Calculated properties

Ca3MgS4 (Cmmm, orthorhombic), put: donor, on: cation, density: saturated, kelvin: 300, level: hse06-edges by py-sc-fermi, on r²SCAN's energies with HSE06's band edges -> log10 of the free electron concentration in cm⁻³ at 300 K 17.3, common logarithm of the dissolved donor density N_D in atoms per cubic centimetre 18.9, E_C − E_F at 300 K 0.12 eV
PtSnS4 (P-3m1, trigonal), put: donor, on: anion, density: saturated, kelvin: 300, level: hse06-edges by py-sc-fermi, on r²SCAN+rVV10's energies with HSE06's band edges -> log10 of the free electron concentration in cm⁻³ at 300 K 17.7, common logarithm of the dissolved donor density N_D in atoms per cubic centimetre 18.6, E_C − E_F at 300 K 0.11 eV
BiSbO4 (P-1, triclinic), put: donor, on: anion, density: saturated, kelvin: 300, level: hse06-edges by py-sc-fermi, on r²SCAN's energies with HSE06's band edges -> log10 of the free electron concentration in cm⁻³ at 300 K 9.1, common logarithm of the dissolved donor density N_D in atoms per cubic centimetre 18.1, E_C − E_F at 300 K 0.64 eV